Relaxed structures from a DFT study of these cases:
- an As vacancy with added N near the interface of Al2O3 on cation-terminated In0.5Ga0.5As(001)
- an As vacancy near the interface of Al2O3 on cation-terminated In0.5Ga0.5As(001)

They can include metastable forms and reference structures, such as a clean host or a free molecule. Learned potentials proposed many of the starting structures, and made any amorphous part.

A periodic cell (Al58As47Ga28H2In28NO98, charge -1, net moment 1 μB), relaxed in r2SCAN:
262
Lattice="11.849 0 0 0 11.7451 0 0.4268 0.5867 31.418" pbc="T T T"
In 6.518 5.64 0.021
In 0.463 0.124 0.065
Ga 9.091 3.147 0.096
O 7.888 10.61 0.127
Ga 2.664 3.318 0.25
In 11.43 6.61 0.272
In 6.139 0.069 0.464
Ga 2.906 9.176 0.856
Ga 8.977 9.283 0.854
As 4.393 4.737 1.528
As 7.662 1.816 1.664
As 10.267 4.711 1.664
As 1.69 1.67 1.833
As 1.556 7.467 1.832
As 7.541 7.472 1.754
As 10.56 10.776 1.894
As 4.434 10.621 2.01
In 0.061 3.22 3.146
In 5.94 3.268 3.1
Ga 9.037 0.364 3.243
Ga 3.116 6.079 3.208
Ga 8.897 6.075 3.256
In 6.012 8.962 3.31
In 0.094 9.11 3.336
Ga 3.021 0.341 3.407
As 7.657 10.536 4.646
As 4.484 1.782 4.732
As 10.332 1.827 4.736
As 1.71 4.627 4.659
As 7.545 4.625 4.711
As 10.316 7.559 4.692
As 4.356 7.575 4.753
As 1.708 10.536 4.81
In 6.057 0.234 6.173
In 11.914 0.295 6.2
Ga 3.065 3.195 6.189
Ga 8.948 3.219 6.214
In 0.114 6.118 6.156
In 6 6.121 6.209
Ga 8.98 9.061 6.162
Ga 3.047 9.061 6.258
As 7.611 7.612 7.65
As 10.338 10.521 7.643
As 1.707 1.725 7.663
As 7.622 1.717 7.672
As 4.417 4.641 7.673
As 10.353 4.666 7.651
As 1.673 7.584 7.682
As 4.447 10.525 7.666
Ga 3.06 0.224 9.141
Ga 8.995 0.244 9.134
In 11.948 3.187 9.142
Ga 3.048 6.098 9.13
Ga 8.993 6.142 9.119
In 6.035 3.191 9.166
In 6.009 9.047 9.167
In 11.923 9.07 9.16
As 4.434 1.691 10.597
As 10.376 1.694 10.608
As 1.684 4.667 10.611
As 7.655 4.682 10.61
As 4.416 7.53 10.602
As 10.358 7.562 10.626
As 1.683 10.516 10.633
As 7.631 10.519 10.597
Ga 3.053 3.16 12.037
In 6.071 0.262 12.088
In 11.962 0.261 12.149
Ga 9.073 3.227 12.078
In 6.041 6.119 12.119
Ga 2.992 8.929 12.073
Ga 8.972 9.033 12.071
In 11.961 6.116 12.153
As 4.401 10.446 13.388
As 7.698 1.775 13.506
As 4.449 4.564 13.517
As 10.354 10.455 13.531
As 1.68 1.823 13.584
As 7.654 7.564 13.591
As 10.454 4.608 13.665
As 1.713 7.483 13.71
Ga 3.079 11.947 14.789
Ga 9.069 0.292 14.935
In 5.982 9.084 14.941
In 6.043 3.138 15.024
Ga 3.029 5.757 15.137
Ga 9.093 6.117 15.09
In 11.782 8.895 15.11
In 0.361 3.4 15.346
As 1.619 10.601 16.234
As 4.533 1.431 16.325
As 7.484 10.756 16.313
N 2.151 4.467 16.439
As 4.45 7.456 16.402
As 10.485 1.62 16.524
As 7.706 4.532 16.515
As 10.431 7.366 16.759
Ga 3.079 2.962 17.452
Ga 2.922 9.014 17.522
Ga 8.814 9.09 17.469
In 6.478 6.456 17.734
In 0.514 0.429 18.034
Ga 8.943 2.831 17.996
In 1.566 5.751 18.038
O 1.518 7.832 18.159
In 6.13 0.392 18.274
O 7.406 8.173 18.389
O 1.619 2.215 18.477
O 7.887 1.521 18.918
O 4.292 3.397 18.862
H 9.662 3.719 19.046
O 3.098 9.983 19.019
O 8.766 10.19 19.11
O 3.325 6.026 19.461
O 4.374 0.748 19.599
O 0.792 4.684 19.704
Al 4.607 4.862 19.728
Al 0.928 8.39 19.69
Al 7.272 9.33 19.733
O 5.852 10.355 19.719
O 6.049 5.894 19.753
O 11.31 9.299 19.827
Al 1.187 2.984 20.005
O 11.701 11.745 19.976
Al 10.168 10.709 20.109
Al 4.126 10.813 20.116
Al 4.391 2.287 20.529
Al 8.044 1.522 20.725
O 11.882 7.123 20.654
O 11.518 2.547 20.789
O 6.304 2.27 20.875
O 2.272 8.355 20.877
O 2.616 2.953 21.045
Al 3.131 6.866 20.979
O 9.617 0.57 21.097
Al 0.489 5.562 21.192
O 7.22 8.25 21.191
O 4.754 4.077 21.321
Al 6.229 6.752 21.318
Al 10.914 8.467 21.448
O 8.597 3.152 21.488
O 9.535 9.717 21.512
Al 11.467 0.876 21.601
O 3.254 10.66 21.788
Al 10.332 3.323 21.9
Al 6.768 3.731 21.886
O 2.164 5.685 21.939
O 4.582 6.968 21.939
O 7.38 11.986 21.907
O 4.33 1.278 22.162
O 10.965 4.974 22.154
O 6.955 5.486 22.332
O 1.281 0.956 22.373
Al 3.099 4.103 22.391
Al 2.172 9.311 22.39
O 9.841 7.471 22.49
Al 8.43 8.64 22.534
O 0.344 9.163 22.507
Al 6.012 1.145 22.578
Al 9.013 11.503 22.774
Al 2.915 12.149 22.79
O 10.89 11.52 23.053
O 11.046 2.39 23.231
O 6.553 2.749 23.341
Al 10.289 6.066 23.442
O 1.629 3.786 23.573
O 2.876 8.126 23.569
O 4.18 4.781 23.664
O 8.521 10.028 23.724
Al 1.069 2.097 23.767
Al 3.807 6.587 23.779
Al 11.852 10.312 23.834
O 8.863 1.204 23.92
O 7.583 7.736 23.859
Al 7.286 6.026 24.026
O 1.83 10.378 24.057
O 8.969 5.218 24.215
O 2.821 1.325 24.339
O 6.183 0.506 24.356
O 11.757 6.392 24.402
Al 7.361 1.81 24.572
Al 1.192 5.136 24.698
O 5.277 6.838 24.713
Al 10.337 1.701 24.859
Al 2.415 8.998 25.047
Al 8.172 8.977 25.126
O 12.115 1.475 25.21
Al 5.055 4.678 25.214
O 6.816 4.822 25.23
O 2.638 5.974 25.218
O 11.036 9.595 25.222
O 6.354 9.58 25.407
O 9.48 7.606 25.556
Al 8.555 4.169 25.689
Al 11.408 7.804 25.683
O 10.254 3.384 25.761
Al 6.089 11.269 25.832
Al 3.709 1.488 25.864
O 4.642 3.054 25.944
Al 5.404 8.182 25.879
O 7.843 2.549 26.047
O 1.257 8.338 26.175
O 3.733 8.774 26.18
O 9.764 0.524 26.252
O 1.049 4.33 26.281
O 4.585 11.833 26.528
O 8.601 9.731 26.713
Al 10.295 10.535 26.69
Al 0.756 1.072 26.821
O 4.542 5.385 26.881
Al 2.633 5.13 26.995
O 11.155 6.59 27.031
Al 9.39 6.676 27.049
O 2.41 1.513 27.108
Al 11.434 3.687 27.07
O 6.585 7.494 27.067
O 12.107 11.201 27.052
O 8.738 5.064 27.239
O 6.959 12.079 27.194
Al 8.475 1.3 27.346
Al 2.61 8.125 27.564
Al 4.87 3.685 27.713
O 11.563 2.09 27.851
O 1.931 6.48 27.954
Al 7.639 8.858 28.041
Al 5.61 6.352 28.109
O 3.116 3.834 28.187
O 10.836 9.468 28.202
Al 5.432 12.129 28.348
O 6.28 4.633 28.45
Al 12.123 6.228 28.431
O 4.177 7.587 28.378
O 4.926 2.115 28.453
O 8.813 2.685 28.517
O 8.873 7.48 28.465
O 6.068 9.725 28.451
Al 12.223 10.437 28.607
Al 3.093 1.975 28.745
Al 8.025 4.237 28.707
O 11.769 4.515 28.668
O 1.972 9.549 28.666
O 9.248 12.067 28.803
O 3.727 11.919 29.138
Al 10.572 1.429 29.213
Al 5.194 8.576 29.425
Al 10.004 8.492 29.457
O 8.452 9.521 29.52
O 6.181 7.12 29.737
O 11.448 7.199 29.67
O 11.759 11.79 29.71
Al 3.033 10.49 29.754
Al 8.089 11.181 29.785
O 6.533 12.051 29.827
O 1.727 2.147 29.9
Al 0.646 3.553 30.01
O 8.328 4.758 30.424
O 10.896 2.695 30.552
O 4.175 9.386 30.577
H 4.12 3.262 30.682
O 1.497 4.663 31.061
O 10.46 8.818 31.179
O 2.139 10.789 31.237

A periodic cell (Al58As47Ga28H2In28NO98), relaxed in r2SCAN:
262
Lattice="11.849 0 0 0 11.7451 0 0.4268 0.5867 31.418" pbc="T T T"
In 6.515 5.638 0.017
In 0.463 0.122 0.057
Ga 9.09 3.145 0.097
O 7.89 10.608 0.125
Ga 2.659 3.319 0.244
In 11.432 6.604 0.269
In 6.141 0.063 0.462
Ga 2.905 9.17 0.851
Ga 8.978 9.281 0.85
As 4.39 4.734 1.531
As 7.661 1.811 1.668
As 10.267 4.709 1.667
As 1.69 1.667 1.831
As 1.555 7.463 1.835
As 7.542 7.47 1.754
As 10.56 10.776 1.893
As 4.433 10.617 2.009
In 0.064 3.217 3.143
In 5.94 3.265 3.098
Ga 9.037 0.361 3.244
Ga 3.116 6.077 3.21
Ga 8.897 6.074 3.255
In 6.012 8.96 3.307
In 0.093 9.11 3.332
Ga 3.022 0.34 3.403
As 4.484 1.782 4.736
As 10.333 1.828 4.739
As 1.712 4.623 4.67
As 7.545 4.623 4.713
As 10.315 7.563 4.698
As 7.657 10.531 4.655
As 4.356 7.575 4.758
As 1.707 10.534 4.81
In 6.056 0.234 6.171
In 11.915 0.295 6.195
Ga 3.07 3.192 6.197
Ga 8.948 3.22 6.211
In 0.113 6.12 6.153
In 6.001 6.12 6.205
Ga 8.981 9.061 6.17
Ga 3.045 9.061 6.255
As 1.707 1.717 7.673
As 7.624 1.716 7.677
As 4.426 4.643 7.687
As 10.35 4.67 7.655
As 1.672 7.585 7.687
As 7.61 7.605 7.66
As 4.444 10.526 7.67
As 10.339 10.528 7.654
Ga 3.062 0.22 9.146
Ga 8.993 0.249 9.139
In 11.947 3.19 9.133
Ga 3.049 6.102 9.128
Ga 8.994 6.14 9.126
In 6.044 3.187 9.17
In 6.009 9.051 9.162
In 11.922 9.069 9.158
As 4.433 1.692 10.603
As 10.379 1.705 10.618
As 1.683 4.669 10.608
As 7.664 4.676 10.635
As 4.414 7.536 10.61
As 10.354 7.568 10.633
As 7.629 10.52 10.6
As 1.682 10.507 10.652
Ga 3.054 3.169 12.025
In 6.07 0.263 12.083
In 11.951 0.256 12.15
Ga 9.079 3.222 12.099
In 6.038 6.125 12.122
In 11.966 6.123 12.139
Ga 3 8.929 12.087
Ga 8.965 9.037 12.071
As 4.401 10.45 13.399
As 7.691 1.779 13.511
As 4.439 4.563 13.521
As 10.342 10.461 13.536
As 1.695 1.819 13.58
As 7.649 7.567 13.598
As 10.469 4.636 13.687
As 1.695 7.483 13.725
Ga 3.075 11.94 14.8
Ga 9.06 0.299 14.931
In 5.972 9.077 14.945
In 6.045 3.15 15.024
Ga 3.025 5.766 15.119
Ga 9.081 6.136 15.106
In 11.757 8.902 15.117
In 0.333 3.336 15.316
As 1.605 10.597 16.238
As 4.53 1.442 16.317
As 7.464 10.773 16.308
N 2.099 4.487 16.422
As 4.434 7.434 16.417
As 10.478 1.618 16.547
As 7.704 4.538 16.519
As 10.398 7.396 16.773
Ga 3.062 2.956 17.436
Ga 2.913 9.009 17.515
Ga 8.789 9.112 17.472
In 6.484 6.458 17.748
In 0.516 0.416 18.05
Ga 8.931 2.845 18.011
In 1.68 5.744 18.075
O 1.507 7.798 18.144
In 6.119 0.404 18.285
O 7.38 8.195 18.385
O 1.601 2.232 18.451
O 4.26 3.425 18.834
O 7.879 1.526 18.914
O 3.089 9.98 19.008
H 9.656 3.736 19.052
O 8.759 10.201 19.105
O 3.348 6.04 19.463
O 4.351 0.757 19.583
O 0.799 4.693 19.67
Al 4.62 4.858 19.734
Al 0.914 8.378 19.676
Al 7.263 9.344 19.741
O 5.843 10.375 19.71
O 6.058 5.888 19.758
O 11.31 9.307 19.811
Al 1.18 2.986 19.994
O 11.698 11.757 19.981
Al 10.165 10.716 20.112
Al 4.11 10.819 20.111
Al 4.377 2.281 20.542
O 11.864 7.118 20.632
Al 8.034 1.52 20.727
O 11.511 2.561 20.774
O 6.292 2.269 20.864
O 2.26 8.348 20.86
O 2.607 2.951 21.033
Al 3.127 6.869 20.993
O 9.609 0.572 21.093
Al 0.475 5.559 21.175
O 7.21 8.256 21.188
O 4.744 4.067 21.317
Al 6.231 6.753 21.325
Al 10.906 8.465 21.437
O 8.586 3.149 21.483
O 9.529 9.71 21.498
Al 11.458 0.892 21.617
O 3.244 10.653 21.773
Al 10.321 3.325 21.895
Al 6.765 3.724 21.889
O 2.149 5.674 21.915
O 4.581 6.962 21.937
O 7.37 11.982 21.901
O 10.957 4.974 22.143
O 4.321 1.26 22.158
O 6.946 5.479 22.333
O 1.279 0.958 22.369
Al 3.085 4.101 22.391
Al 2.162 9.305 22.377
O 9.837 7.467 22.48
Al 8.428 8.638 22.531
O 0.336 9.158 22.496
Al 6.002 1.13 22.589
Al 9.006 11.505 22.777
Al 2.904 12.13 22.797
O 10.882 11.513 23.045
O 11.042 2.372 23.209
O 6.541 2.738 23.337
Al 10.282 6.067 23.44
O 1.622 3.786 23.568
O 2.868 8.118 23.553
O 4.173 4.778 23.659
O 8.519 10.026 23.717
Al 1.075 2.093 23.769
Al 3.806 6.584 23.794
Al 11.846 10.307 23.826
O 8.855 1.207 23.915
O 7.582 7.733 23.85
Al 7.275 6.026 24.03
O 1.83 10.378 24.036
O 8.962 5.215 24.209
O 2.817 1.32 24.338
O 6.181 0.497 24.357
O 11.754 6.39 24.394
Al 7.353 1.806 24.576
Al 1.187 5.137 24.698
O 5.285 6.838 24.707
Al 10.331 1.698 24.858
Al 2.414 8.996 25.035
Al 8.171 8.974 25.123
O 12.11 1.474 25.204
Al 5.053 4.656 25.21
O 6.812 4.811 25.225
O 2.635 5.975 25.212
O 11.033 9.593 25.215
O 6.356 9.576 25.404
O 9.478 7.601 25.549
O 10.255 3.383 25.749
Al 8.554 4.166 25.685
Al 11.407 7.802 25.679
Al 6.086 11.261 25.836
Al 3.705 1.478 25.867
O 4.641 3.04 25.942
Al 5.406 8.179 25.88
O 7.843 2.547 26.047
O 9.759 0.522 26.245
O 1.256 8.338 26.163
O 3.732 8.771 26.165
O 1.048 4.327 26.278
O 4.58 11.823 26.528
O 8.601 9.727 26.71
Al 10.293 10.533 26.688
Al 0.749 1.071 26.818
O 4.541 5.375 26.871
Al 2.632 5.126 26.995
O 11.155 6.589 27.026
Al 9.389 6.673 27.045
O 12.102 11.199 27.046
O 2.404 1.508 27.108
Al 11.431 3.688 27.066
O 6.59 7.487 27.061
O 8.74 5.059 27.235
O 6.955 12.077 27.193
Al 8.473 1.295 27.344
Al 2.61 8.125 27.555
Al 4.869 3.679 27.713
O 11.557 2.09 27.846
O 1.931 6.48 27.947
Al 7.641 8.852 28.04
Al 5.611 6.345 28.101
O 3.115 3.831 28.185
O 10.835 9.465 28.199
O 6.282 4.627 28.443
Al 12.123 6.228 28.427
O 4.18 7.586 28.362
O 6.069 9.719 28.446
Al 5.429 12.125 28.351
O 4.922 2.11 28.454
O 8.819 2.68 28.516
O 8.875 7.475 28.463
Al 12.221 10.436 28.603
Al 3.089 1.971 28.745
Al 8.027 4.232 28.704
O 11.769 4.514 28.664
O 1.971 9.547 28.658
O 9.246 12.061 28.797
O 3.723 11.916 29.139
Al 10.564 1.433 29.208
Al 5.192 8.57 29.419
Al 10.006 8.488 29.455
O 8.452 9.515 29.52
O 6.175 7.112 29.733
O 11.45 7.197 29.668
O 11.756 11.791 29.705
Al 3.029 10.485 29.751
Al 8.089 11.175 29.782
O 6.532 12.045 29.827
O 1.725 2.148 29.902
Al 0.642 3.554 30.008
O 8.324 4.753 30.425
O 10.893 2.696 30.551
O 4.171 9.378 30.573
H 4.122 3.27 30.68
O 1.49 4.664 31.063
O 10.461 8.812 31.18
O 2.135 10.782 31.236

A periodic cell (Al58As47Ga28H2In28NO98, charge -1, net moment 1 μB), relaxed in r2SCAN:
262
Lattice="11.849 0 0 0 11.7451 0 0.4268 0.5867 31.418" pbc="T T T"
In 6.588 5.551 0.002
In 0.455 0.14 0.057
Ga 9.131 3.154 0.086
O 7.902 10.63 0.134
Ga 2.667 3.418 0.329
In 11.405 6.617 0.303
In 6.152 0.083 0.472
Ga 2.895 9.183 0.86
Ga 8.963 9.292 0.904
As 4.284 4.911 1.573
As 7.63 1.878 1.66
As 10.226 4.739 1.696
As 1.656 1.706 1.834
As 7.47 7.55 1.774
As 1.497 7.524 1.867
As 10.532 10.835 1.898
As 4.407 10.66 2.007
In 5.865 3.378 3.025
Ga 8.983 0.412 3.235
In 11.881 3.257 3.152
Ga 8.829 6.15 3.247
Ga 2.994 6.107 3.27
In 5.988 9.023 3.336
In 0.049 9.178 3.345
Ga 2.99 0.388 3.4
As 4.452 1.857 4.712
As 10.285 1.873 4.737
As 1.618 4.665 4.734
As 7.491 4.669 4.698
As 10.269 7.619 4.705
As 7.614 10.604 4.681
As 4.296 7.634 4.76
As 1.678 10.586 4.822
In 6.011 0.314 6.16
In 11.872 0.347 6.183
Ga 3.024 3.237 6.189
Ga 8.896 3.269 6.197
In 5.945 6.17 6.182
In 11.884 6.175 6.182
Ga 8.934 9.116 6.165
Ga 3.012 9.106 6.263
As 7.559 7.651 7.646
As 1.661 1.772 7.667
As 7.585 1.767 7.684
As 4.379 4.689 7.678
As 10.282 4.714 7.67
As 1.631 7.627 7.696
As 4.413 10.587 7.662
As 10.297 10.58 7.651
Ga 3.029 0.284 9.11
Ga 8.959 0.297 9.136
In 11.898 3.238 9.13
Ga 3.003 6.135 9.125
Ga 8.926 6.187 9.115
In 5.972 9.101 9.145
In 11.88 9.12 9.139
In 5.994 3.237 9.151
As 4.399 1.733 10.592
As 10.338 1.749 10.631
As 1.647 4.694 10.621
As 7.605 4.713 10.621
As 4.383 7.575 10.592
As 10.302 7.618 10.603
As 1.651 10.585 10.595
As 7.587 10.568 10.602
Ga 3.03 3.184 12.034
Ga 2.957 9.015 11.994
In 6.035 0.319 12.082
In 11.967 0.321 12.131
Ga 9.009 3.268 12.08
In 5.983 6.136 12.109
In 11.899 6.166 12.102
Ga 8.934 9.083 12.05
As 4.362 10.48 13.37
As 7.617 1.852 13.542
As 4.362 4.619 13.532
As 10.35 10.513 13.492
As 1.689 1.844 13.627
As 10.405 4.656 13.636
As 1.627 7.634 13.592
As 7.626 7.579 13.561
Ga 3.016 11.891 14.826
Ga 9.101 0.381 14.855
In 5.921 9.059 14.877
Ga 2.838 5.924 14.971
In 5.959 3.243 15.085
Ga 9.052 6.152 15.077
In 11.712 8.931 15.101
In 0.341 3.489 15.275
N 1.792 4.825 16.121
As 7.643 10.629 16.142
As 4.679 1.253 16.3
As 4.393 7.434 16.331
As 1.56 10.577 16.309
As 10.474 1.734 16.499
As 7.671 4.583 16.551
As 10.419 7.346 16.763
Ga 2.906 8.944 17.505
Ga 8.823 9.024 17.489
In 6.4 6.499 17.744
In 0.358 0.427 18.031
Ga 8.944 2.91 18.019
In 1.744 5.611 18.004
In 6.507 11.958 18.063
Ga 3.451 1.9 18.158
O 1.545 7.71 18.155
O 7.32 8.237 18.393
O 1.645 2.065 18.583
O 7.951 1.529 18.927
O 4.406 3.256 19.001
O 3.328 9.859 18.968
H 9.657 3.79 19.077
O 8.762 10.206 19.088
O 3.384 5.916 19.45
O 4.034 0.815 19.627
Al 0.868 8.259 19.646
O 0.852 4.625 19.666
O 5.932 10.567 19.713
Al 4.675 4.767 19.775
O 6.073 5.856 19.763
O 11.302 9.243 19.803
Al 7.262 9.377 19.761
O 11.692 11.695 19.994
Al 1.223 2.933 20.062
Al 10.171 10.671 20.124
Al 4.132 10.839 20.095
O 11.827 7.045 20.632
Al 8.048 1.472 20.749
Al 4.43 2.256 20.704
O 11.523 2.519 20.778
O 2.236 8.28 20.814
O 6.309 2.178 20.917
Al 3.143 6.815 20.946
O 9.622 0.537 21.107
O 2.646 2.945 21.12
Al 0.492 5.5 21.159
O 7.185 8.266 21.19
Al 6.238 6.729 21.327
O 4.814 4.032 21.399
Al 10.907 8.417 21.44
O 8.593 3.109 21.496
O 9.528 9.658 21.485
Al 11.47 0.852 21.627
O 3.248 10.594 21.737
Al 10.332 3.283 21.905
Al 6.774 3.682 21.923
O 2.159 5.651 21.907
O 4.581 6.938 21.917
O 7.409 11.917 21.931
O 10.98 4.927 22.144
O 4.369 1.126 22.196
O 6.971 5.457 22.33
Al 2.169 9.247 22.327
O 1.302 0.924 22.367
Al 3.084 4.11 22.45
O 9.835 7.427 22.48
Al 8.432 8.611 22.537
O 0.347 9.112 22.494
Al 6.05 1.054 22.637
Al 9.027 11.478 22.804
Al 2.899 12.034 22.835
O 10.9 11.467 23.037
O 11.067 2.327 23.206
O 6.561 2.69 23.366
Al 10.312 6.034 23.434
O 2.872 8.104 23.539
O 1.627 3.775 23.599
O 4.18 4.781 23.691
O 8.549 9.988 23.725
Al 1.108 2.064 23.774
Al 3.808 6.582 23.814
O 7.587 7.706 23.848
Al 11.869 10.274 23.822
O 8.884 1.187 23.926
Al 7.321 5.996 24.02
O 1.866 10.385 23.994
O 8.991 5.175 24.185
O 2.843 1.308 24.336
O 11.77 6.368 24.397
O 6.233 12.194 24.383
Al 7.384 1.774 24.608
Al 1.198 5.124 24.732
O 5.281 6.829 24.73
Al 10.366 1.676 24.869
Al 2.437 8.999 25.018
Al 8.183 8.942 25.135
O 12.141 1.433 25.2
Al 5.08 4.674 25.234
O 6.843 4.8 25.218
O 2.643 5.976 25.231
O 11.058 9.572 25.214
O 6.372 9.547 25.405
O 9.497 7.574 25.542
O 10.298 3.363 25.731
Al 8.596 4.143 25.671
Al 11.429 7.787 25.681
Al 3.73 1.479 25.874
O 4.671 3.039 25.944
Al 5.414 8.163 25.912
Al 6.104 11.224 25.864
O 7.879 2.534 26.06
O 1.279 8.335 26.14
O 3.745 8.789 26.15
O 9.786 0.491 26.238
O 1.072 4.317 26.303
O 4.597 11.814 26.523
O 8.62 9.707 26.71
Al 10.316 10.509 26.702
Al 0.776 1.053 26.827
O 4.572 5.37 26.892
Al 2.655 5.124 27.027
O 11.185 6.597 27.04
O 12.126 11.178 27.047
O 2.428 1.508 27.107
Al 11.448 3.677 27.083
Al 9.418 6.668 27.054
O 6.63 7.468 27.053
O 8.803 5.039 27.203
O 6.974 12.063 27.194
Al 8.509 1.249 27.342
Al 2.624 8.129 27.551
Al 4.908 3.668 27.723
O 11.583 2.076 27.836
O 1.942 6.486 27.958
Al 5.665 6.331 28.116
Al 7.65 8.836 28.051
O 3.151 3.826 28.194
O 10.844 9.46 28.214
O 4.205 7.591 28.326
O 6.354 4.595 28.411
O 6.067 9.707 28.428
Al 5.446 12.109 28.365
O 4.944 2.097 28.457
O 8.927 2.635 28.469
Al 12.137 6.229 28.459
O 8.895 7.471 28.464
Al 12.23 10.436 28.62
Al 8.112 4.186 28.662
O 11.789 4.509 28.673
O 1.982 9.543 28.653
Al 3.111 1.969 28.755
O 9.264 12.026 28.794
O 3.74 11.905 29.133
Al 10.557 1.449 29.197
Al 5.201 8.556 29.424
Al 10.006 8.487 29.48
O 8.445 9.505 29.527
O 6.191 7.105 29.72
O 11.459 7.21 29.688
O 11.764 11.798 29.698
Al 3.038 10.481 29.753
Al 8.106 11.167 29.802
O 6.548 12.036 29.83
O 1.746 2.148 29.895
Al 0.668 3.552 30.027
O 8.524 4.709 30.298
O 10.933 2.674 30.562
O 4.169 9.366 30.574
H 4.106 3.33 30.752
O 1.484 4.69 31.069
O 10.438 8.822 31.206
O 2.135 10.796 31.225
